- K2Pb(OH)6 (R-3), Ba on K's site: r²SCAN with HSE06 band edges unpaired electrons (charge +1) 0.00, unpaired electrons (charge 0) 1, unpaired electrons (charge -1) 0.00